With DFT (r2SCAN), we obtain for the Pt-Pd-In compound Pt2Pd2In (Immm) a lowest optical phonon at the zone centre (negative if imaginary) of 62.89 cm⁻¹.

With SevenNet-0 (machine-learned potential), we obtain for Ca2TaNO3 (Cmcm) a lowest optical phonon at the zone centre (negative if imaginary) of -143.6 cm⁻¹.

With DFT (r2SCAN), we obtain for potassium calcium bromide (Cmcm) (-2.25% biaxial strain in the (001) plane) a lowest optical phonon at the zone centre (negative if imaginary) of 42.97 cm⁻¹.

With EAM (force field), we obtain for Cu2Au2Ag (C2/c) a lowest optical phonon at the zone centre (negative if imaginary) of 45.90 cm⁻¹.

Calculations on TiIn4N5 (I-4m2) with PET-MAD-S 1.6 (machine-learned potential) yield a lowest optical phonon at the zone centre (negative if imaginary) of 78.31 cm⁻¹.

With DFT-PBEsol, we obtain for Zr4SnPN2 (P-6m2) a lowest optical phonon at the zone centre (negative if imaginary) of 81.76 cm⁻¹, a resistivity from phonons at 300 K (in the basal plane) of 15.05 μΩ cm, a resistivity from phonons at 300 K (along c) of 51.93 μΩ cm, an electron-phonon coupling constant λ of 0.327 and an electrons' mean free path at 300 K of 8.854 nm.

Calculations on the Ca-Au-Pd compound Ca2AuPd (P4/mmm) with MACE-MPA-0 (machine-learned potential) yield a lowest optical phonon at the zone centre (negative if imaginary) of 32.15 cm⁻¹.

Calculations on the ruthenium germanide RuGe (P6/mmm) (on the lattice of FeGe) with DFT (r2SCAN) yield a lowest optical phonon at the zone centre (negative if imaginary) of -129.5 cm⁻¹.